S diffusion along the coincidence interface of Ir(111) with N-terminated WC-type TaN(0001), matched at 16:13 surface cells, rotated by 13.9°, TaN strained by 2.7% and 2.7%; RPBE (remark: the same calculation in r2SCAN missed its lab check; an idealized interface); energy of substitutional S relative to the lowest-energy S configuration there: 0.00 eV; relative energy of the substitutional S–vacancy pair on Ir sites, referenced to the most stable S state there: 0.24 eV; ΔE of the S interstitial or interstitialcy vs. the most stable S configuration there: 0.16 eV